Computed values

Q: What does PBEsol give for Li9BiSb2 (Immm) (+0.75% biaxial strain in the (001) plane) (remark: without LO-TO splitting)?
A: The ω_max(Γ) is 395 cm^-1.